Computed values

Q: What does GGA-PBEsol give for an Al interstitial defect in hexagonal GaN (net charge +3 e)?
A: The on-site force constant of Al (softest direction) is 13.1 eV/Å², the on-site force constant of Al (intermediate direction) is 20.7 eV/Å² and the on-site force constant of Al (stiffest direction) is 20.7 eV/Å².

Task: estimate the LAK + Landauer transport result for the fcc Ir(111) / L12 Al3Sc(111) junction (bottom layer named first, 13:3 surface-cell coincidence, residual strain ≤ 1.1%, close-packed rows at 16° to those of the preceding crystal) (remark: the same calculation in r2SCAN missed its lab check on sharp joins of pure metals; an idealized interface).
Answer: specific resistance 1.57 fΩ m², mean electron reflection probability (incident from the lower Ir) 80.1 %, mean electron reflection probability (incident from the upper Al3Sc) 33.6 % and Landauer conductance per area 0.3629 ×10¹⁵ S/m²

Q: What does r2SCAN meta-GGA give for wurtzite AlN:Y with 25% cation substitution and Y columns running along the c axis (relaxed lattice, Al₃₆Y₁₂N₄₈ simulation cell, single ferroelectric domain) (remark: not checked against measurements)?
A: The piezoelectric constant e33 is 1.76 C/m², the piezoelectric constant e31 is -0.66 C/m², the piezoelectric constant e15 is -0.41 C/m² and the piezoelectric constant e31,f of a clamped film is -1.31 C/m².

Task: estimate the TASK on r²SCAN geometries result for As-doped 4H-SiC (P6₃mc, 0.781% of C sites substituted, 3.8×10²⁰ cm⁻³) (ordered array of neutral impurities on hexagonal (h) sites, 4 nearest-neighbor Si, pure host's r2SCAN lattice, local symmetry 3m, spin-orbit coupling neglected) (remark: not checked against measurements; another form is close in energy, and other methods may prefer it).
Answer: shift on doping of the lowest level into which the conduction band edge splits -0.197 eV, spectral weight of the lowest level into which the conduction band edge splits 27 %, shift on doping of the second-lowest level into which the conduction band edge splits -0.011 eV and spectral weight of the second-lowest level into which the conduction band edge splits 66 %